DFT results

Task: estimate the r2SCAN+U+rVV10 result for monoclinic AgCuBr3 in C2/c, No. 15.
Answer: net spin moment 0.00 μB per atom

Q: What does r2SCAN meta-GGA give for orthorhombic VNi5 in Cmmm, No. 65?
A: The net spin moment is 0.07 μB per atom.

Task: estimate the r2SCAN+U result for Ni5V2O8(OH)4 in C2/m.
Answer: net spin moment 0.26 μB per atom

Task: estimate the r2SCAN meta-GGA result for V3Ru4Si in R-3m.
Answer: net spin moment 0.21 μB per atom

Q: What does r2SCAN meta-GGA give for orthorhombic Pa3SiN6 in Cmc2_1, No. 36?
A: The net spin moment is 0.10 μB per atom.

Q: What does r2SCAN meta-GGA give for Fe2CoAl8 in C2/m?
A: The net spin moment is 0.00 μB per atom.

Task: estimate the r2SCAN meta-GGA result for tetragonal Fe3IrPd12 in P4/mmm, No. 123.
Answer: net spin moment 0.98 μB per atom

Q: What does r2SCAN+rVV10 give for monoclinic K2Pu2ZrSe6 in C2/m, No. 12?
A: The net spin moment is 0.91 μB per atom.

Q: What does r2SCAN meta-GGA give for hexagonal Sc6RhAs2 in P-62m, No. 189?
A: The net spin moment is 0.42 μB per atom.

Q: What does r2SCAN+U give for K4Np3MoO12 in C2/m?
A: The net spin moment is 0.25 μB per atom.

Task: estimate the r2SCAN meta-GGA result for monoclinic CuSnTeO6 in C2/c, No. 15.
Answer: net spin moment 0.00 μB per atom

Task: estimate the r2SCAN+U result for Rb2TlUCl8 in P2/m.
Answer: net spin moment 0.08 μB per atom

Task: estimate the r2SCAN meta-GGA result for FeCo6Ni5 in Immm.
Answer: net spin moment 1.46 μB per atom

Q: What does r2SCAN meta-GGA give for trigonal PbCrPaO6 in P312, No. 149?
A: The net spin moment is 0.00 μB per atom.

Task: estimate the r2SCAN meta-GGA result for monoclinic KCoC4O4 in C2/c, No. 15.
Answer: net spin moment 0.00 μB per atom

Task: estimate the r2SCAN+U result for monoclinic LiZn2V3O8 in C2/c, No. 15.
Answer: net spin moment 0.00 μB per atom

Q: What does r2SCAN meta-GGA give for BiGaTi2S6 in P21/m?
A: The net spin moment is 0.20 μB per atom.

Q: What does r2SCAN+U give for orthorhombic Li2MnCl4 in Imma, No. 74?
A: The net spin moment is 0.00 μB per atom.

Q: What does r2SCAN meta-GGA give for Ta6MnSn2 in P-62m?
A: The net spin moment is 0.09 μB per atom.

Task: estimate the r2SCAN meta-GGA result for rhombohedral CaGd2Cu2Al7 in R-3m, No. 166.
Answer: net spin moment 0.00 μB per atom

Task: estimate the r2SCAN meta-GGA result for trigonal Ti3VGe2C2 in P3m1, No. 156.
Answer: net spin moment 0.06 μB per atom

Task: estimate the r2SCAN+U result for Rb2NiRhF6 in I4/mmm.
Answer: net spin moment 0.00 μB per atom

Q: What does r2SCAN+U+rVV10 give for FeHCl4 in P21/m?
A: The net spin moment is 0.00 μB per atom.

Q: What does r2SCAN meta-GGA give for V6MnCo in P4/mmm?
A: The net spin moment is 0.17 μB per atom.

Task: estimate the r2SCAN meta-GGA result for hexagonal Sc6FeS2 in P-62m, No. 189.
Answer: net spin moment 0.21 μB per atom

Q: What does r2SCAN meta-GGA give for tetragonal NiRh4Zn2Ge in P4/mmm, No. 123?
A: The net spin moment is 0.28 μB per atom.

Q: What does r2SCAN+U give for triclinic CrVMoO7 in P-1, No. 2?
A: The net spin moment is 0.00 μB per atom.

Task: estimate the r2SCAN+rVV10 result for hexagonal KCe2Se3 in P6_3/mmc, No. 194.
Answer: net spin moment 0.00 μB per atom

Q: What does r2SCAN meta-GGA give for Ac2MgIrO6 in P21/c?
A: The net spin moment is 0.10 μB per atom.

Task: estimate the r2SCAN+U result for monoclinic CoRh2IrO8 in P2/m, No. 10.
Answer: net spin moment 0.04 μB per atom

Q: What does r2SCAN meta-GGA give for Li2TaVS4 in P-6m2?
A: The net spin moment is 0.00 μB per atom.

Task: estimate the r2SCAN meta-GGA result for orthorhombic ScCoSn in Pnma, No. 62.
Answer: net spin moment 0.00 μB per atom